Ni/Si-terminated NiSi(111) with one Si atom in the outermost plane replaced by N, c > a > b cell setting, N does not stay on the site when relaxed
functional: rev-vdW-DF2
remark: this method missed its lab check on pure metals
E_form(N_Si) with respect to NH3(g) − 3/2 H2(g) and solid Si: 1.46 eV
energy change on moving the impurity to this site from an equivalent site 4.9 Å below the surface: -2.38 eV